First-principles data

We ran HSE06+D3 on monoclinic HAsO₃ (P2₁/c) and found that its directionally averaged lattice thermal conductivity κL of the isotopically pure crystal at 300 K from the HSE06 phonon BTE is 6.69 W/(m·K).

When orthorhombic SrSi₆N₈ (Imm2) (temperature: 300, grain: 1) is calculated with DFT-HSE06, the directionally averaged lattice thermal conductivity κL of the isotopically pure crystal at 300 K from the HSE06 phonon BTE is 14.09 W/(m·K), the relative contribution of four-phonon processes to the scattering of heat-carrying modes at 300 K, from the Boltzmann transport equation with HSE06 is 10.8 % and the MFP below which phonons contribute 50% of κ_lat at 300 K (HSE06, BTE) is 21.4 nm.